electron-impact cracking of AlBrI gas to AlI⁺ + Br + 2e⁻ by B2GP-PLYP-D3(BJ)//ωB97X-D3(BJ) (remark: not checked against measurements) → thermochemical onset at 0 K 11.04 eV
hydroxylated (-111) surface of monoclinic HfO2 with 2.3 terminal and 2.3 bridging OH groups per nm², Hf atom (in C2H6HfN; bonded to N, and to 4 O of the surface) of the adsorbed product of the step O-H* + (O)2Hf(NMe2)2* → (O)3Hf(NMe2)* + HNMe2 (earlier: Hf(NMe2)4 binds at O-H and loses NMe2 as HNMe2, then the grafted group loses NMe2 as HNMe2 to another O-H), adsorption density 0.76 nm⁻² by r²SCAN ΔSCF on r²SCAN+rVV10 geometries (remark: its lab check passed, but had no case like this; its calibration, in a metal, may not carry over; the product may have lower forms; less sure for a transition metal in a compound) → Hf 4f7/2 core ionization energy (relative to the vacuum level of the surface with no adsorbate, calibrated using one experimental peak) 20.22 eV
amorphous SiO2 with 4.1 OH per nm², HfI4 adsorbed on a full inhibitor layer of (dimethylamino)trimethylsilane (bound by SiMe3(NMe2) + H* → SiC3H9* + C2H7N; 2.8 per nm²), less one molecule per cell,, 1.45 nm² cell, gas at 10 Pa by transition-state theory on ωB97M-V//r²SCAN+rVV10 (remark: not checked against measurements; one patch of a glass that a learned potential made; the slab has a lower form; with estimated vibrations) → log10 of the fractional coverage of physisorbed or chemisorbed intact molecules in equilibrium with the gas at 250 °C, not counting reactions -4.5
amorphous Ga2O3, O atom (neighbours Ga at 1.85 Å (which has 4 O), Ga at 1.97 Å (5 O), Ga at 2.13 Å (6 O)), pristine structure from quench run 3, 1 eV line broadening, absolute energy scale set by the measured peak of ZnO by r²SCAN with half a core hole (remark: not checked against measurements; a learned potential made the glass) → O K-edge absorption cross section at the 1st of 3 peaks 1.37 Mb, maximum cross-section σ_max of O K-edge absorption peak 2 of 3 1.05 Mb, photoabsorption cross-section σ at the 3rd of 3 O K-edge peaks 0.86 Mb
reaction of S(O)2(OH)(OOH) with Si(OH)(SiH3)3 in water to give H2SO4 and Si(OH)(SiH3)2(OSiH3), non-ionized species at 1 mol·L⁻¹ in pure water, solvent not modeled explicitly by DLPNO-CCSD(T)/CBS//B3LYP-D4 plus ωB97M-V/SMD solvation (remark: checked against only a few measurements) → reaction free energy at 25 °C -545.6 kJ mol⁻¹
single Cu adatom on a WS2 monolayer, unreacted with the surface by rev-vdW-DF2 (remark: the same calculation in r2SCAN+rVV10 missed its lab check) → energy required to remove the adatom from the surface to vacuum as a free atom 1.12 eV
4H-carborundum, Cu_i, lowest-energy state along the hop path by HSE06 hybrid DFT (remark: a rival form or path lies close; not checked against measurements) → trace of the relaxation volume tensor for q = +1, EF at the VBM 10.1 Å^3, relaxation volume in charge state +1 with the Fermi level at the conduction band minimum 10.5 Å^3
reaction SiI3CH2CHCH2* → CH2CHCH2* + SiI3* on Si-terminated IrSi(011) (axes b < a < c) by rev-vdW-DF2 → transition-state C–Si bond length for the bond being broken 2.48 Å, imaginary frequency of the transition state (magnitude, rigid slab) 228 cm⁻¹, net Bader charge of the adsorbate at the transition state -0.81 e, zero-point energy contribution to the forward activation barrier -0.05 eV
Si(100)-2×1:Cl, with a single Cl on every dimer atom, reaction HfCl4 → HfCl3* + Cl* (opening one of the surface's Si-Si bonds), 1.18 nm² periodic slab, gas held at 10 Pa by transition-state theory on rev-vdW-DF2//r²SCAN+rVV10 (remark: this method missed its lab check on sticking probabilities; a higher saddle may lie on the way; a lower path may exist; the product can fall back, so it assumes a further step that takes 1 s; the saddle covers only part of the step; with estimated vibrations) → log10 of the net rate per site in s⁻¹ at 150 °C, for this reaction in the absence of competing ones -34.9, log10 of the net rate per site in s⁻¹ at 250 °C, for this reaction in the absence of competing ones -30.6, log10 of the net rate per site in s⁻¹ at 350 °C, for this reaction in the absence of competing ones -27.6, log10 of the net rate per site in s⁻¹ at 450 °C, for this reaction in the absence of competing ones -25.5
wurtzite aluminium nitride, Ni_i, isotropic average, with 1e20 neutral defects per cm³ by PBEsol (partly with r²SCAN force constants) + T-matrix and Boltzmann transport (remark: the same calculation in r2SCAN missed its lab check) → phonon thermal conductivity degradation (T = 300 K) 56 %, increase in inverse thermal conductivity at 300 K 4.1 m K/kW
amorphous InGaZnO4, Zn atom (neighbours O at 1.85, 1.93, 2.00 and 2.11 Å; nearest metal Ga at 2.74 Å; 2.32 Å from the defect) at interstitial H (charge +1; as a hydroxyl; nearest metals Zn at 2.3 Å, In at 2.5 Å, In at 2.6 Å, Ga at 2.8 Å and Zn at 3.0 Å) by LAK ΔSCF on r²SCAN geometries (remark: not checked against measurements; a learned potential made the glass; without the cell's charged background, about 0.2 eV higher per unit of positive charge) → zinc 2p core-level binding energy minus its mean value in the film without defects 0.13 eV
CH3CNHCH2 adsorbed on Ru(0001) by r²SCAN+rVV10//rev-vdW-DF2 (remark: the same calculation in rev-vdW-DF2 missed its lab check) → reaction energy to form it from the gases CH4, NH3 and H2 2.32 eV
3-layer stack of α-In2Se3 (fourfold side down) in AbBcA BaAcB AbBcA stacking, sites labeled bottom to top, uppercase for anions and lowercase for cations by optB86b-vdW (remark: not checked against measurements; rough, as the gap is nearly or fully closed) → interlayer binding energy Eb per interface 20.47 meV/Å^2, potential step ΔV (upper minus lower vacuum) -2350.7 mV, P_2D (out of plane, positive upward) -20.814 pC/m
rearranged, fluorinated (-111) surface of monoclinic ZrO2 with fluorine on it, after exchange of 2.3 oxygen atoms per square nanometer for 2 F each, removal of one surface atom as ZrF4(g), surface area of 1.33 nm² per cell by rev-vdW-DF2//r²SCAN+rVV10 (remark: not checked against measurements; a rebuilt layer, which a real surface needn't reach; an upper bound) → removal energy of the most easily removed site found, with surface species providing any ligands 2.04 eV
α-gallium mononitride, Co_Ga, charge 0, spin 2, about Cs symmetry, nucleus: Ga with 4 N at 1.94 to 1.96 Å, 3.18 Å from the atom with the most spin, mean of 2 alike by r²SCAN on HSE06 geometries → nuclear quadrupole coupling constant (NQCC) of gallium-69 3.28 MHz, site spin magnetisation (Voronoi-cell integration) 0.007 electrons
(100)-cut slab of B1-MgO (Fm-3m) with 7 cationic layers and vacuum on both sides, 3×3 cell, bare, doped with 1 Ca for Mg per 79 Å² cell, dopants in the middle layers by one-shot HSE06 on r²SCAN+rVV10 orbitals and geometries (remark: not checked against measurements) → solution energy (taking up rock-salt CaO and giving off rock-salt MgO) 1.133 eV per Ca
β-trisilicon tetranitride, O_i–P_Si, global-minimum configuration found for each charge state by HSE06 hybrid DFT (remark: the pair may not be bound; not checked against measurements) → formation energy relative to the unstrained crystal at -1.5% hydrostatic volume strain, charge +1, Fermi energy at the valence band edge 84 meV, formation energy relative to the unstrained crystal at +1.5% hydrostatic volume strain, charge +1, Fermi energy at the valence band edge -92 meV, change in defect formation energy at +2% biaxial strain in the (001) plane for charge state +1, with the Fermi level at the VBM -349 meV, change in defect formation energy at -1% strain under uniaxial stress along [100] for charge state +1, most favorable orientation, Fermi level at the VBM -29 meV, change in defect formation energy at +1% strain under uniaxial stress along [100] for charge state +1, most favorable orientation, Fermi level at the VBM -170 meV
Ir (Fm-3m), Mn on Ir's site at the top of the slip by 1/6[11-2] on (111) by PBEsol on r²SCAN geometries (remark: not checked against measurements; this method finds another magnetic state) → segregation energy at the site closest to the fault plane (negative = bound) -0.023 eV
amorphous ZrO2 on an amorphous SiO2 substrate, model's 2 O atoms bonded to two Zr in the amorphous ZrO2 in a stack by PBEsol on HSE06 geometries (remark: atoms' shifts narrowly missed their lab check; one small model of the interface) → mean initial-state O 1s binding energy shift relative to the average in the amorphous ZrO2 interior -0.34 eV, minimum O 1s binding energy shift without final-state screening, measured from the average line inside the amorphous ZrO2 -0.52 eV, highest initial-state contribution to the oxygen 1s binding-energy shift relative to the mean line inside the a-ZrO2 -0.16 eV
gas-phase dissociative electron attachment e⁻ + Ga(NHMe) → Ga⁻ + NHMe by CCSD(T)//ωB97X-D3(BJ) (remark: not checked against measurements; an atom's spin-orbit lowering may be too small) → thermochemical onset at 0 K 3.14 eV
gas-phase dissociative ionization e⁻ + BCl2(OSiMe3) → BCl2⁺ + OSiMe3 + 2 e⁻ by B2GP-PLYP-D3(BJ)//ωB97X-D3(BJ) (remark: not checked against measurements) → thermochemical onset at 0 K 13.83 eV
O on N's site in a stack of orthorhombic Hf0.5Zr0.5O2 between TiN(111) electrodes, 1.2 Å inside the electrode from interface 1, at a site bonded to 6 Ti, 6.3×10¹³ per cm² by HSE06 hybrid DFT (remark: one site in one model; the oxide holds a little charge at the Fermi level; run without spin; only its sign was checked against measurements) → shift in electron barrier height (positive if the EWF increases) 0.01 eV
substitutional Cl on the Al site at the Al3Sc(111)/Ru(0001) coincidence interface, solute coverage 1 atom per 0.87 nm², 3:13 coincidence cell, 16.1° rotation, Ru strained 2.7% and 2.7% by r2SCAN meta-GGA (remark: not checked against measurements; an idealized interface, with no sites tried inside the Ru; the two sides sheared, so it depends on the coverage) → impurity segregation energy at the most favourable site with respect to a substitutional lattice site in bulk Al3Sc (negative = exothermic) -1.09 eV
Al(Me-amd)(CH3) adsorbed on Ni(111), Me-amd: N,N'-dimethylacetamidinate by rev-vdW-DF2 (remark: this method missed its lab check) → formation energy relative to Al(s), CH4(g), NH3(g) and H2(g) 2.00 eV